DFT results

amorphous InGaZnO$_4$ (a-InGaZnO$_4$), In atom (bonded to 5 O; to 6 O without the defect; 3.30 Å from the defect) at interstitial H (charge -1; as a hydroxyl; nearest metals Ga at 2.5 Å, In at 2.7 Å, In at 2.9 Å, In at 2.9 Å and Zn at 3.0 Å) by HSE06 on r2SCAN geometries (remark: such values missed their lab check, which had only other elements; a learned potential made the glass; it may ionize in a larger cell; metals trap two of the electrons, and in HSE06 such forms are almost never as stable as charge +1; includes a lasting rearrangement of the glass) => quadrupole coupling C_Q of ¹¹⁵In -83 MHz